Simulation summary

α-cristobalite SiO$_2$(101) with a single-silanol surface concentration of 4.9 × 10¹⁴ cm⁻², reaction O-H* + Si(OMe)4 → O-Si(OMe)3* + MeOH (first ligand exchange), in-plane supercell area of 1.63 nm² / r2SCAN+rVV10 / Si–O interatomic distance for the new bond in the product structure 1.61 Å / H–O interatomic distance for the new bond in the product structure 0.97 Å